Calculated properties

Formula, System, Theory, Isotropic hyperfine parameter A_iso of ¹⁴N [MHz], ¹⁴N dipolar HFCC A_dip (A∥ = A_iso + 2A_dip) [MHz], CQ(¹⁴N) [MHz], net spin within the atom's Voronoi cell [electrons]
wurtzite AlN, "gallium replacing aluminum next to zirconium replacing aluminum (Ga_Al–Zr_Al), charge 0, spin 1/2, about Cs symmetry, nucleus: N with 2 Al at 1.86 Å, 1 Ga at 1.92 Å and 1 Zr at 2.20 Å, 2.2 Å from the atom with the most spin", DD-PBE0 on HSE06 geometries, -2.82, 1.16, 0.98, 0.047